Cs2Ac2SeS3 in Pm, -0.8% uniaxial strain along [100] | PBEsol | calculated direct gap E_g,dir 2.399 eV